DFT results

Si, substitutional Ga (Ga_Si); r2SCAN, against HSE06's band edges; E_A − E_V 0.14 eV; depth ΔE of the deepest defect level from the closer of E_c and E_v 0.14 eV
Mg2Ni2Ta2O9 (#165), neutral O vacancy (V_O); r2SCAN+U; M_tot(with vacancy) − M_tot(pristine) 0.00 μB